dissociative ionization of gaseous IrCl2(NH2) to IrCl2⁺ + NH2 + 2e⁻ by electron impact by CCSD(T)//ωB97X-D3(BJ) (remark: not checked against measurements) → 0 K thermochemical threshold energy 12.70 eV
the gas-phase dissociative electron attachment e⁻ + CH2I → CH2 + I⁻ by B2GP-PLYP-D3(BJ)//ωB97X-D3(BJ) (remark: not checked against measurements) → 0 K thermochemical threshold energy -0.18 eV
the gas-phase dissociative electron attachment e⁻ + Hf(NH2)3 → Hf(NH2)2 + NH2⁻ by PBE0-D3(BJ)//ωB97X-D3(BJ) (remark: not checked against measurements; the spin-orbit correction may lower a closed shell slightly too much) → 0 K thermochemical threshold energy 3.85 eV
the gas-phase dissociative ionization e⁻ + GePhCl3 → GePhCl2 + Cl⁺ + 2 e⁻ by r2SCAN-D4//ωB97X-D3(BJ) (remark: not checked against measurements) → 0 K thermochemical threshold energy 16.91 eV
gas-phase ion-pair formation e⁻ + ZnMe(NC4H8) → ZnMe⁻ + NC4H8⁺ (rearranged) + e⁻, ligand: pyrrolidino by r2SCAN-D4//ωB97X-D3(BJ) (remark: not checked against measurements) → 0 K thermochemical threshold energy 7.36 eV
gas-phase dissociative ionization e⁻ + tBuF → tBu + F⁺ + 2 e⁻, parent molecule: tert-butyl fluoride by PBE0-D3(BJ)//ωB97X-D3(BJ) → 0 K thermochemical threshold energy 22.18 eV
the gas-phase dissociative electron attachment e⁻ + GeCpCl3 → GeCpCl2⁻ (rearranged) + Cl by B2GP-PLYP-D3(BJ)//ωB97X-D3(BJ) (remark: not checked against measurements) → 0 K thermochemical threshold energy 0.48 eV
the gas-phase ion-pair formation e⁻ + CoCl2(SMe2) → CoCl(SMe2)⁺ + Cl⁻ + e⁻ by PBE0-D3(BJ)//ωB97X-D3(BJ) (remark: not checked against measurements) → 0 K thermochemical threshold energy 7.31 eV
electron-impact cracking of TaH2Cl3 gas to TaHCl3⁺ + H + 2e⁻ by r2SCAN-D4//ωB97X-D3(BJ) (remark: not checked against measurements) → 0 K thermochemical threshold energy 9.87 eV
the gas-phase dissociative ionization e⁻ + IrCl(PF3) → IrCl + PF3⁺ + 2 e⁻ by B2GP-PLYP-D3(BJ)//ωB97X-D3(BJ) (remark: not checked against measurements) → 0 K thermochemical threshold energy 13.79 eV
gas-phase dissociative electron attachment e⁻ + SiF3(NEt2) → SiF2(NEt2) + F⁻ by B2GP-PLYP-D3(BJ)//ωB97X-D3(BJ) (remark: not checked against measurements) → 0 K thermochemical threshold energy 3.58 eV
gas-phase DEA reaction SnF(NH2)2 + e⁻ → Sn(NH2)2⁻ + F by PBE0-D3(BJ)//ωB97X-D3(BJ) (remark: not checked against measurements) → 0 K thermochemical threshold energy 3.01 eV
the gas-phase dissociative ionization e⁻ + SbOBr → SbO + Br⁺ + 2 e⁻ by ωB97M-V//ωB97X-D3(BJ) (remark: not checked against measurements) → 0 K thermochemical threshold energy 14.47 eV
gas-phase dissociative electron attachment e⁻ + Si(NMe2)4 → Si(NMe2)3 + NMe2⁻ by PBE0-D3(BJ)//ωB97X-D3(BJ) (remark: not checked against measurements) → 0 K thermochemical threshold energy 3.59 eV
gas-phase dissociative electron attachment e⁻ + tBu-dad → (CH3)3CNCHCNC(CH3)3 + H⁻, parent molecule: 1,4-di-tert-butyl-1,4-diazabutadiene by PBE0-D3(BJ)//ωB97X-D3(BJ) (remark: not checked against measurements) → 0 K thermochemical threshold energy 3.21 eV
gas-phase dissociative attachment (e + SiF(SH) → SH⁻ + SiF) by r2SCAN-D4//ωB97X-D3(BJ) (remark: not checked against measurements) → 0 K thermochemical threshold energy 1.52 eV
electron-induced loss of a singly charged hydrogen cation from gas-phase BHI2 leaving neutral BI2 and 2 free electrons by B2GP-PLYP-D3(BJ)//ωB97X-D3(BJ) (remark: not checked against measurements) → 0 K thermochemical threshold energy 17.80 eV
the gas-phase dissociative ionization e⁻ + SnH2Me2 → SnH2Me⁺ + CH3 + 2 e⁻ by ωB97M-V//ωB97X-D3(BJ) (remark: not checked against measurements) → 0 K thermochemical threshold energy 10.02 eV
gas-phase dissociative electron attachment e⁻ + InMe2I → InMeI⁻ + CH3 by CCSD(T)//ωB97X-D3(BJ) (remark: not checked against measurements) → 0 K thermochemical threshold energy 0.33 eV
the gas-phase dissociative ionization e⁻ + SnF2Cl2 → SnF2Cl + Cl⁺ + 2 e⁻ by B2GP-PLYP-D3(BJ)//ωB97X-D3(BJ) (remark: not checked against measurements) → 0 K thermochemical threshold energy 16.40 eV
gas-phase dissociative electron attachment e⁻ + CoMe(CO) → Co(CO) + CH3⁻ by CCSD(T)//ωB97X-D3(BJ) (remark: not checked against measurements) → 0 K thermochemical threshold energy 2.76 eV
electron-induced loss of a singly charged chlorine cation from gas-phase TiClI leaving neutral TiI and 2 free electrons by r2SCAN-D4//ωB97X-D3(BJ) (remark: not checked against measurements) → 0 K thermochemical threshold energy 18.00 eV
the gas-phase ion-pair formation e⁻ + AlMe(iPr) → AlMe⁺ + iPr⁻ + e⁻ by B2GP-PLYP-D3(BJ)//ωB97X-D3(BJ) (remark: not checked against measurements) → 0 K thermochemical threshold energy 9.44 eV
gas-phase dissociative electron attachment e⁻ + V(NMe2) → V⁻ + NMe2 by ωB97M-V//ωB97X-D3(BJ) (remark: not checked against measurements) → 0 K thermochemical threshold energy 2.33 eV
loss of H⁻ from SnHI on gas-phase electron attachment to leave neutral SnI by B2GP-PLYP-D3(BJ)//ωB97X-D3(BJ) (remark: not checked against measurements) → 0 K thermochemical threshold energy 1.87 eV
electron ionization of gaseous BH3(NH3) with neutral loss of BH3 to leave NH3⁺ and 2 free electrons by r2SCAN-D4//ωB97X-D3(BJ) (remark: not checked against measurements) → 0 K thermochemical threshold energy 11.17 eV
gas-phase dissociative attachment (e + Ni(CO)3(NH3) → NH3 + Ni(CO)3⁻) by r2SCAN-D4//ωB97X-D3(BJ) (remark: not checked against measurements) → 0 K thermochemical threshold energy -0.68 eV
loss of I⁻ from GeBrI on gas-phase electron attachment to leave neutral GeBr by B2GP-PLYP-D3(BJ)//ωB97X-D3(BJ) (remark: not checked against measurements) → 0 K thermochemical threshold energy -0.14 eV
loss of I⁻ from SnBr3I on gas-phase electron attachment to leave neutral SnBr3 by r2SCAN-D4//ωB97X-D3(BJ) (remark: not checked against measurements) → 0 K thermochemical threshold energy -0.75 eV
the gas-phase dissociative electron attachment e⁻ + ZrMeCl3 → ZrMeCl2⁻ + Cl by B2GP-PLYP-D3(BJ)//ωB97X-D3(BJ) (remark: not checked against measurements; a ground state's spin is unsure) → 0 K thermochemical threshold energy 4.10 eV
dipolar dissociation (DD) channel e⁻ + Rh(O2CH)2 → [O2CH]⁻ + [Rh(O2CH)]⁺ + e⁻ (gas phase) by ωB97M-V//ωB97X-D3(BJ) (remark: not checked against measurements) → 0 K thermochemical threshold energy 8.82 eV
gas-phase dissociative ionization e⁻ + AlMe2Ph → AlMePh⁺ + CH3 + 2 e⁻ by r2SCAN-D4//ωB97X-D3(BJ) (remark: not checked against measurements) → 0 K thermochemical threshold energy 9.46 eV